First-principles data

| Formula | System | Method | Remark | Electric quadrupole coupling constant C_Q of the O-17 nucleus [MHz] | Electric-field-gradient (EFG) asymmetry η |
|---|---|---|---|---|---|
| amorphous InGaZnO₄ | O atom (bonded to 3 In and 1 Zn; 2.95 Å from the defect) at an O vacancy holding one H (charge -1; as H on metal; the missing O was bonded to 1 In, 1 Ga and 1 Zn; nearest metals Zn at 2.0 Å, In at 2.1 Å, Ga at 2.2 Å, Ga at 2.6 Å and Ga at 2.9 Å) | r2SCAN meta-GGA | such values missed their lab check; a learned potential made the glass; it may ionize in a larger cell; metals trap two of the electrons, and in HSE06 such forms are almost never as stable as charge +1; the sign means little, as η is near 1 | -2.34 | 0.94 |
| amorphous mixed oxide of indium, gallium and zinc in the atomic proportions 1:3:2 | O atom (bonded to 2 Ga and 1 Zn at 1.84 to 2.01 Å) (the higher in coupling of 2 such), quenched structure 2, no defects | r2SCAN meta-GGA | such values missed their lab check; a learned potential made the glass | 5.03 | 0.49 |